Simulation summary

Within r2SCAN meta-GGA, K2CuH2F8 (P21/c, monoclinic) is found to have a modulus of rigidity of 11.5 GPa, an elastic modulus of 28.7 GPa, a Poisson ratio of 0.25, a density of 2.84 g/cc, a B of 18.1 GPa and an A^U of 0.83.